alpha-cristobalite SiO2 (101) surface carrying 4.9 × 10¹⁴ single silanols/cm², band of the rock of CH3 bonded to Al (mixed with the motion of the slab's own bonds; the higher in wavenumber of 2 such; 2 modes per cell) at the reacting site after the step Hf-O-H* + AlMe3 → Hf-O-AlMe2* + CH4 (earlier: HfCl4 binds at O-H and loses Cl as HCl, then H2O replaces the grafted group's Cl with OH, releasing HCl (three times)), 1.6 nm² cell by GGA-PBEsol (remark: such values missed their lab check in r2SCAN+rVV10; the product may have lower forms; less sure, as it couples to atoms that were held) => intensity-weighted mean harmonic frequency 703 cm⁻¹
a-HfO2 with 6.7 surface OH sites per nm², band of the O-H stretch of hydrogen-bonded OH bonded to two Hf (one mode per cell) at the reacting site after the step O-H* + SiMe3(NMe2) → O-SiMe3* + HNMe2, 1.2 nm² cell by GGA-PBEsol (remark: such values missed their lab check in r2SCAN+rVV10; one small patch, and a learned potential made the glass; the product may have lower forms) => band position (harmonic approximation) 3230 cm⁻¹
bare AlN(10-10) surface, band of the symmetric N-C stretch of CH3 bonded to N (the higher in wavenumber of 2 such; 3 modes per cell) at the reacting site after the step Hf(NMe2)4 → Hf(NMe2)3* + NMe2*, 0.9 nm² cell by HSE06-D3(BJ) (remark: the product may have lower forms) => intensity-weighted mean harmonic frequency 977 cm⁻¹
Ge, pair made of a substitutional C impurity and a substitutional Si impurity, at the measured lattice, charge 0, C3v symmetry, local vibrational mode: the highest of 4, mainly a stretch of Si-C by HSE => harmonic vibrational frequency (64-site supercell, single k-point) 603 cm⁻¹
a-InGaZnO4 with 6.9 surface OH sites per nm², band of the Si-H stretch of SiH2 bonded to two O (the higher in wavenumber of 2 such; one mode per cell) at the reacting site after the step O-H* + O-SiH2(NEt2)* → (O)2SiH2* + HNEt2 (earlier: SiH2(NEt2)2 binds at O-H and loses NEt2 as HNEt2), 1.2 nm² cell by rev-vdW-DF2 (remark: such values missed their lab check in r2SCAN+rVV10; one small patch, and a learned potential made the glass; the product may have lower forms) => band position (harmonic approximation) 2147 cm⁻¹
ZnTe, pair made of an Al dopant on a Zn site and a P dopant on a Te site, charge 0, C3v symmetry, local vibrational mode: the 6th highest of 6 found about its light atoms, mostly of atoms other than the defect's P and Al, degenerate, in a phonon gap by r²SCAN (remark: its lab check passed, but had no case like this; the defect has a further local mode, which wasn't calculated; further local modes may be missing) => harmonic wavenumber ν̃ 148 cm⁻¹
hydroxylated α-Al2O3(1-102) (4.1 terminal OH/nm², 4.1 bridging OH/nm²), band of the O-H stretch of hydrogen-bonded OH bonded to three Al (the higher in wavenumber of 2 such; one mode per cell) at the reacting site after the step O-H* + HfCl4 → O-HfCl3* + HCl, 1.2 nm² cell by rev-vdW-DF2 (remark: such values missed their lab check in r2SCAN+rVV10; the product may have lower forms) => band position (harmonic approximation) 2590 cm⁻¹
β-Si3N4(0001) surface terminated with 6.0 NH2 and 6.0 NH per nm², band of the rock of CH3 bonded to N (mixed with the antisymmetric N-C stretch of CH3 bonded to N; the 3rd highest in wavenumber of 3 such; 4 modes per cell) at the reacting site after the step N-H* + HfCp(NMe2)3 → N-Hf(C5H5)(NMe2)2* + HNMe2, 1.5 nm² cell by rev-vdW-DF2 (remark: such values missed their lab check in r2SCAN+rVV10; the product may have lower forms) => intensity-weighted mean harmonic frequency 1041 cm⁻¹